Calculated properties

r²SCAN on HSE06 geometries predicts that the point defect V_Si in zinc-blende Si0.5Ge0.5 (an ordered alloy, charge -3, spin 1/2, about C2v symmetry, nucleus: Si with 4 Ge at 2.41 to 2.47 Å, 2.47 Å from the atom with the most spin, mean of 2 alike) (remark: the isotropic part lacks core polarization) has an isotropic part of the ²⁹Si hyperfine tensor of -56.8 MHz and an anisotropic HF interaction constant b for ²⁹Si (defined by A∥ = a + 2b) of -6.89 MHz.

r²SCAN on HSE06 geometries gives the C_N-B_Si associate in beta-Si3N4 (charge -1, spin 1/2, on the N site with 3 Si at a mean 1.73 Å, about Cs symmetry, nucleus: Si with 3 N at 1.74 to 1.76 Å and 1 C at 1.82 Å, 1.82 Å from the atom with the most spin, mean of 2 alike) (remark: the isotropic part lacks core polarization) an isotropic part of the ²⁹Si hyperfine tensor of 42.5 MHz and an anisotropic HF interaction constant b for ²⁹Si (defined by A∥ = a + 2b) of -2.11 MHz.

DD-PBE0 on HSE06 geometries gives B on Si's site next to S on Si's site in diamond cubic Si (space group Fd-3m) (charge 0, spin 1/2, about C3v symmetry, nucleus: Si with 4 Si at 2.36 Å, 9.33 Å from the atom with the most spin, mean of 3 alike) (remark: probably depends on the cell's size; rough, as it's sensitive to the k-mesh; the isotropic part lacks core polarization) an isotropic part of the ²⁹Si hyperfine tensor of -18.4 MHz and an anisotropic HF interaction constant b for ²⁹Si (defined by A∥ = a + 2b) of -0.13 MHz.

DD-PBE0 on HSE06 geometries predicts that the V_C-Si_C associate in 4H-SiC (4H polytype, charge -1, spin 1/2, on the quasi-cubic site of C and the quasi-cubic site of C, about C1 symmetry, nucleus: Si with 4 Si at 2.17 to 2.22 Å, part of the defect, 3.35 Å from the atom with the most spin) (remark: the isotropic part lacks core polarization) has an isotropic part of the ²⁹Si hyperfine tensor of 3.79 MHz and an anisotropic HF interaction constant b for ²⁹Si (defined by A∥ = a + 2b) of 0.48 MHz.

PBEsol on HSE06 geometries gives the C_Si-C_O associate in alpha-quartz SiO2 (space group P3_221) (charge -1, spin 1/2, about C1 symmetry, nucleus: Si with 4 O at 1.65 to 1.75 Å and 1 C at 2.08 Å, 2.08 Å from the atom with the most spin) (remark: this charge is never the stable one; the isotropic part lacks core polarization) an isotropic part of the ²⁹Si hyperfine tensor of 27.4 MHz and an anisotropic HF interaction constant b for ²⁹Si (defined by A∥ = a + 2b) of 0.77 MHz.

HSE predicts that the V_N-O_N associate in sinoite (Si2N2O) (charge -1, spin 1/2, about C1 symmetry, nucleus: Si with 1 O at 1.65 Å, 2 N at 1.75 to 1.77 Å and 1 Si at 2.25 Å, 2.25 Å from the atom with the most spin) (remark: the isotropic part lacks core polarization) has an isotropic part of the ²⁹Si hyperfine tensor of 23.5 MHz and an anisotropic HF interaction constant b for ²⁹Si (defined by A∥ = a + 2b) of -2.98 MHz.